Simulation summary

[GGA-PBEsol] lone Co ad-atom on Pd(111): distance to the nearest Pd atom (at the easiest hop's saddle) = 2.29 Å, height above the clean surface's outermost atom (at the easiest hop's saddle) = 1.65 Å, Bader charge (at the easiest hop's saddle) = 0.42 e, magnitude of its Hirshfeld spin moment (at the easiest hop's saddle) = 2.38 μB